{"compound": "CrAl3O6", "space_group": "R3", "system": "at 1.5 GPa", "method": "PBE+U", "net magnetic moment μ [μB/atom]": 0.30}
{"compound": "NiIn2O4", "space_group": "C2", "method": "r²SCAN", "net magnetic moment μ [μB/atom]": 0.00}
{"compound": "Hf2Ti2VN5", "space_group": "Imm2", "method": "revTPSS", "net magnetic moment μ [μB/atom]": 0.12}
{"compound": "Bh CoPt", "space_group": "P-6m2", "method": "LAK", "net magnetic moment μ [μB/atom]": 1.20, "measured": "CoPt (L1_0, P4/mmm): saturation moment per atom 0.95 μB (sample only partially ordered, neutron diffraction)"}